Crystal; System; Theory; Result
α-cristobalite SiO₂(101) at a single-silanol coverage of 4.9 groups/nm²; etch step (*O)3Si(CH3) + HCl(g) → (*O)2SiCl(CH3) + *OH (HCl breaking the Si-O back bond), lateral cell size: 1.63 nm²; r2SCAN+rVV10; out-of-plane dipole change per cell with the reaction products still adsorbed (relative to the surface before reaction, positive outwards) -0.31 e Å
H-terminated Si(111) (one H per surface Si atom); etch step (*Si)SiBr3 + H2O(g) → *SiH + SiBr3(OH)(g) (H2O breaking the last Si-Si back bond), lateral cell size: 1.15 nm²; r2SCAN+rVV10; "transition-state shift in the cell's outward dipole moment, referenced to the surface before the step 0.32 e Å; Hirshfeld atomic charge q(O) of the reacting atom at the TS -0.14 e; Hirshfeld atomic charge q(H) of the reacting atom at the TS 0.09 e; shift in the out-of-plane dipole per cell relative to the pre-step surface (positive toward vacuum, after reaction and loss of any volatile product) 0.18 e Å"